GGA-PBEsol predicts that cadmium hexafluorozirconate in R-3, no. 148 has a calculated density of 3.543 g/cm^3. PET-OMat-S (machine-learned potential) gives AlCoAg14 in Cmmm a formation energy per atom of 0.06 eV per atom. MS2 gives AgGaTeS in I212121, no. 24 (remark: doubtful: it includes the strain energy of another functional's geometry) a formation energy per atom of -0.34 eV per atom. HSE gives MnPd2Al4 in R-3m (spins ferromagnetic) an electronic DOS in a window of about ±0.4 eV centered on the Fermi energy of 0.225 states/eV per atom, a spin polarization near EF of 17.82 % and a largest local spin magnetic moment μ_spin of 3.920 Bohr magnetons. TPSS gives Rb2TlAlCl6 in P4/mmm an electronic DOS in a window of about ±0.2 eV centered on the Fermi energy of 0.090 states/eV per atom. r²SCAN predicts that MgBe3Se4 in P-43m, no. 215 ((001)-plane biaxial strain: +1.5%) has a mean atomic volume of 19.7 Å³ per atom. Experiment gives Kr (solid) at ambient pressure a band gap of 11.6 eV (direct). HSE06+D3 predicts that krypton in P63/mmc, no. 194 (at 1 gigapascals) has a computed band gap Eg of 8.75 eV. PET-MAD-S 1.6+D3(BJ) (machine-learned potential) gives CaMgP2Te3Se3 in P1, no. 1 a formation energy per atom of -0.71 eV per atom.